Crystal, Space group, System, Method, Remark, Result
inward N diffusion at Ir(111), -, "the most weakly bound atom of an adsorbed layer of 5.2 N atoms/nm² (3 per cell), with the others left on the surface, from its most stable site on the surface to that up to 2.15 Å deep", r2SCAN+rVV10 on rescaled rev-vdW-DF2 geometries, "not checked against measurements; metastable, as a structure with two adatoms bonded lies lower", overall barrier height excluding zero-point energy 2.39 eV
dissociative electron attachment to gas-phase TeOBr yielding Br⁻ and TeO, -, -, CCSD(T)//ωB97X-D3(BJ), not checked against measurements, thermochemical threshold at 0 K -1.26 eV
amorphous SiO2 with 4.1 OH per nm², -, "etch step (*O)2SiF2 + HF(g) + iPrOH(g) → (*O)SiF3 + *OH + CH3(CH(CH3)(OH))(g) (HF breaking the Si-O back bond, with iPrOH as the proton's relay; once the site has reacted with 1 HF), at the Si that starts bonded to F at 1.57, F at 1.58, O at 1.60 and O at 1.61 Å, whose 1.61 Å bond breaks, 1.45 nm² cell", r2SCAN+rVV10, "one patch of a glass that a learned potential made; one site of one small amorphous model; the surface is metastable, as it has a lower form", change in zero-point energy from the adsorbed reactant to the transition state -0.03 eV; zero-point energy correction to the TS energy with respect to the isolated reactants 0.11 eV; ZPE correction to the coadsorption energy of both molecules before reaction 0.14 eV; change in zero-point energy from isolated reactants to isolated products 0.10 eV
diamond cubic Si, Fd-3m, "interstitial H, net spin 1 μB at charge 0 and 0 μB at charge -1, in a metastable form at charge 0", r2SCAN, "one charge is never the lowest (negative U); from an extrapolated curve; such barriers missed their lab check, and real ones can be far lower", "height of the crossing point above the initial-state minimum in the configuration coordinate diagram, hole capture at q = -1 0.09 eV"
ordered Hf0.5Zr0.5O2, Cmmm, As interstitial (As_i), r2SCAN with HSE06 band edges, a lower state may be missing; the host's gap may be too narrow; the carriers probably lie mostly on the host's atoms, transition level (3-/1-) above Ev 3.69 eV; transition level (3-/1-) below Ec 1.60 eV
"InGaZnO4 (amorphous, quench rate = 3 K/ps)", -, "O atom (bonded to 1 In, 1 Ga and 1 Zn; 3.83 Å from the defect) at an O vacancy holding one H (charge -1; as H on metal; the missing O was bonded to 1 In, 1 Ga and 2 Zn; nearest metals Ga at 1.2 Å, Ga at 1.7 Å, Ga at 2.8 Å, Zn at 3.0 Å and In at 3.3 Å)", r2SCAN, "not checked against measurements; a learned potential made the glass; it may ionize in a larger cell; metals trap two of the electrons, and in HSE06 such forms are almost never as stable as charge +1; without the cell's charged background, about 0.2 eV higher per unit of positive charge; with the core hole its sign may differ", initial-state chemical shift of the O 1s binding energy from its mean in the defect-free film -0.26 eV; initial-state O 1s core-level binding energy shift relative to the same atom in the defect-free structure 0.10 eV
reaction Rh(C2H4)2(acac)(g) + 1/2 CH3CH2OH(g) → Rh(s) + 3/2 CH2CO(g) + 2 C2H4(g) + C2H2(g) + CO(g) + 5/2 H2(g), -, acac: acetylacetonate, ωB97M(2) with measured sublimation enthalpies, the same calculation in ωB97M-V missed its lab check, heat of reaction at 298 K (ΔH) 5.70 eV
initially clean NiAl(110) after adsorption of 13.0 O atoms per nm², -, "removal of one surface atom as NiO(g), 0.92 nm² cell", r2SCAN+rVV10, "not checked against measurements; a rebuilt layer, which a real surface needn't reach; an upper bound; r2SCAN+rVV10's magnetism here may be an artefact", "lowest-energy removal cost among the sites examined, any ligands taken off the surface 7.48 eV"
bixbyite In2O3, Ia-3, "In vacancy (V_In), charge +2, spin 3/2, on the In site with 6 O at a mean 2.19 Å, about C2 symmetry, nucleus: In with 5 O at 2.10 to 2.19 Å, 4.57 Å from the atom with the most spin, mean of 2 alike", DD-PBE0 on HSE06 geometries, "a lower, rearranged state exists; the state is in doubt; the ground state is unsure; the isotropic part lacks core polarization", ¹¹⁵In isotropic hyperfine constant -9.67 MHz; anisotropic ¹¹⁵In hyperfine interaction constant b (A∥ = a + 2b) 0.28 MHz
Ga-doped anatase TiO2 (3 Ga substituting for Ti and 1 interstitial Ga per 16 formula units), -, "lowest arrangement found, stress-free, space group P1", r2SCAN+rVV10, not checked against measurements, smallest unit-cell parameter 3.807 Å; middle lattice parameter 3.823 Å; length of the longest unit-cell vector 9.452 Å; unit-cell volume per formula unit (V/Z) 34.38 Å³; maximum displacement from an ideal lattice site 0.49 Å
P_Te in free-standing monolayer 2H-MoTe2, -, -, HSE06, "a lower bound, as the guest's own compounds aren't counted; not checked against measurements", "formation energy in the neutral charge state in the Mo-rich limit, with P referenced to black P 0.18 eV; formation energy in the neutral charge state in the Te-rich limit, with P referenced to black P 0.68 eV"
"Cl-doped monolayer MoS2, Cl substituting for S at 2.9 nm⁻²", -, "reaction S(surface) + 1/2 Cl2(g) → Cl(surface) + 1/2 S2(g), 1.40 nm² cell", r2SCAN+rVV10, not checked against measurements, mean energy change of the reaction on going from zero to this coverage 1.51 eV
tetragonal (P42/nmc) Hf0.5Zr0.5O2 with Mg on 3.12% of the cation sites and compensating vacancies on 1.56% of the O sites, -, "clamped to the polar phase's (001) plane at 0% biaxial strain, in its own lowest orientation, one quasi-random Zr16Hf15MgO63 cell", HSE06 on r2SCAN+rVV10 geometries, not checked against measurements, "shift of the highest occupied level from its position in the polar Pca2_1 film, using anion alignment -0.09 eV; conduction-band offset relative to the polar Pca21 film (anion-aligned) 0.36 eV"
Li-Ti co-doped wurtzite GaN with 12.5% Li and 25% Ti on the cation sites, -, "stress-free, one quasi-random Ga30Ti12Li6N48 cell", r2SCAN, not checked against measurements, piezoelectrically stiffened longitudinal sound velocity along the c axis 6.98 km s⁻¹
"amorphous multicomponent oxide with In, Ga and Zn cations in a mole ratio of 4:1:1", -, "Ga atom (bonded to 5 O; 3.96 Å from the defect) at an O vacancy (charge +2; the missing O was bonded to 2 In and 2 Ga; nearest metals Ga at 2.2 Å, In at 2.3 Å, In at 2.5 Å, Ga at 2.8 Å and Zn at 3.3 Å)", r2SCAN, "not checked against measurements; a learned potential made the glass; includes a lasting rearrangement of the glass; without the cell's charged background, about 0.2 eV higher per unit of positive charge; with the core hole its sign may differ", initial-state chemical shift of the Ga 1s binding energy from its mean in the defect-free film 0.25 eV; initial-state Ga 1s core-level binding energy shift relative to the same atom in the defect-free structure 0.44 eV
a-Ga-Zn-O (cation ratio Ga:Zn = 5:1), -, "Zn atom (neighbours O at 1.94, 1.95, 1.98 and 2.01 Å; nearest metal Ga at 3.15 Å; 2.33 Å from the defect) at interstitial H (charge 0; as H on metal; nearest metals Zn at 1.8 Å, Zn at 2.3 Å, Ga at 2.5 Å, Ga at 2.9 Å and Ga at 3.1 Å)", HSE06 on r2SCAN geometries, a learned potential made the glass; the isotropic part lacks core polarization; this form is never the stable one in HSE06, A_iso(⁶⁷Zn) -10.0 MHz; smallest-magnitude principal value of the ⁶⁷Zn hyperfine tensor -8.0 MHz; intermediate-magnitude principal value of the ⁶⁷Zn hyperfine tensor -10.7 MHz; largest-magnitude principal value of the ⁶⁷Zn hyperfine tensor -11.4 MHz
gaseous Ta(OMe)⁻, -, "quartet, anion of: methoxotantalum", ωB97M-V//ωB97X-D3(BJ), "the doublet is spin-contaminated, so the true gap may differ much", relative electronic energy of the doublet state (quartet = 0) 0.44 eV
an isolated pair of neutral Be and Mg atoms, -, "lowest electronic state found, relative to the separate atoms", scalar-relativistic MP2, not checked against measurements, pair interaction energy at an interatomic distance of 2.2 Å 0.996 eV
monoclinic ZrO2, -, "Cu substitutional on Zr (Cu_Zr), charge +1, spin 1, about C1 symmetry, nucleus: O with 2 Zr at 2.07 to 2.10 Å and 1 O at 2.30 Å, 2.72 Å from the atom with the most spin", r2SCAN on HSE06 geometries, "a lower, rearranged state exists; in a test radical the isotropic part was over 25% off the all-electron value", "isotropic part of the ¹⁷O hyperfine tensor -43.3 MHz; oxygen-17 anisotropic hyperfine constant b, defined by A∥ = a + 2b -54.1 MHz"
"ZrO2 in the polar orthorhombic Pca2_1 structure with Al replacing 6.25% and Ge replacing 3.12% of the cations, charge-balanced by vacancies on 1.56% of the O sites", -, "stress-free, one quasi-random Zr29Al2GeO63 cell", r2SCAN+rVV10, not checked against measurements; the polar phase is strongly distorted, unit-cell dimension a 5.263 Å; b-axis lattice constant 5.024 Å; lattice constant c 5.065 Å
amorphous carbon-doped silicon oxide (SiCOH) with a methyl/Si molar ratio of two thirds (represented by Si27C18O45H54), -, one HF molecule, transition-state theory on r2SCAN+rVV10, "not checked against measurements; the glass is a bond-switching model; may hold only below about 10^3 Pa; uncertain by an order of magnitude or more; a real film may be far more permeable; in some cells what the saddle joins is unconfirmed, or a lower path may be missing, or the top is approximate, as no saddle converged, or the gas only turns or shifts at the saddle, or one of the path's saddles is unconfirmed, so the barrier may be too low", "log10 permeability in mol/(m s Pa) at 25 °C (dilute-gas limit, median of 5 cells) -10.1"
monoclinic HfO2, -, "Mn substitutional on Hf (Mn_Hf), net spin 3 μB at charge 0 and 4 μB at charge -1", DD-r2SCAN, "from an extrapolated curve; such barriers missed their lab check, and real ones can be far lower", classical barrier for electron capture at charge state 0 (configuration-coordinate diagram) 1.77 eV
initially clean Ru(0001) after adsorption of 4.0 H atoms per nm², -, "removal of one surface atom as Ru(g), 0.76 nm² cell", r2SCAN+rVV10, not checked against measurements; an upper bound, "lowest-energy removal cost among the sites examined, any ligands taken off the surface 8.44 eV"
6-atom Sn nucleus on a Ta(110) substrate, -, "lowest form found, unreacted with the surface", PBEsol, the same calculation in r2SCAN+rVV10 missed its lab check; the program warned about an electronic state, binding energy per atom relative to free atoms (positive = bound) 4.70 eV